HISS+SOC predicts that a sheet of W$_{2}$Mo$_{3}$S$_{10}$ (space group Cm) (1 ML) has an EA of 4.2 eV.
HISS gives LaAl$_{3}$O$_{6}$ (001) (space group C2/c) (film 8.2 angstroms in thickness) an EA of 2.0 eV.
DFT-PBEsol predicts that KScTi$_{2}$O$_{6}$ (001) (space group C2/c) (film 5.9 angstroms in thickness) has an EA of 2.3 eV.
DFT-PBEsol gives the (001) face of GeO$_{2}$ (germanium dioxide) (space group C2/m) (film 10.6 angstroms in thickness) an EA of 5.8 eV.